Computed values

Crystal	Symmetry	System	Theory	Result	expt.
rocksalt CsCl(110) surface	-	7.5 Å slab	DFT-PBEsol	ionisation energy 5.3 eV	CsCl (Pm-3m): ionisation energy 7.71 eV (photoelectric threshold)
Cd3SSe2	P-3m1	(10-10) surface, 13.6 Å film	optB88-vdW	ionisation energy 4.6 eV	-
chalcopyrite MgSnAs2	I-42d	(110) surface, 8.6 Å film	DFT (LDA)	CBM depth below vacuum 4.4 eV	-
ordered FeS0.5Se0.5	P4mm, tetragonal	ultrathin sheet, 1-layer slab	rev-vdW-DF2	formation energy -0.4 eV atom⁻¹	-